## Fe6CoSi [R-3m]
r2SCAN results
shear modulus G: 91 GPa
E-modulus: 235 GPa

## Ca₂GePd₃ [#166]
r2SCAN results
shear modulus G: 36 GPa
E-modulus: 96 GPa

## GeLa₂S [#141]
r2SCAN results
shear modulus G: 41 GPa
E-modulus: 101 GPa

## LiCu2PSe4 [I-42m]
r²SCAN+rVV10 results
shear modulus G: 22 GPa
E-modulus: 59 GPa

## InAl2Sb3 [Cc]
r2SCAN results
shear modulus G: 29 GPa
E-modulus: 73 GPa

## Al₃BTa₅ [#193]
r2SCAN results
shear modulus G: 138 GPa
E-modulus: 336 GPa

## AlCa₂Zn₁₆ [#160]
r2SCAN results
shear modulus G: 52 GPa
E-modulus: 129 GPa

## Gd4Te7 [P2]
r2SCAN results
shear modulus G: 29 GPa
E-modulus: 74 GPa